Computed values

clean monoclinic HfO2(-111) slab, surface Hf atom (bonded to 6 O, and to F of the adsorbate; 1.2 Å below the adsorbate-free surface's top heavy atom) beside intact adsorbed hexafluorobutadiene, areal coverage of 0.76 per square nanometer by r2SCAN+rVV10 (remark: at best metastable, as a reacted form is lower) -> shortest Hf–O bond 2.03 angstrom, longest Hf-O bond distance 2.30 angstrom, d(Hf–F_ads) 2.40 angstrom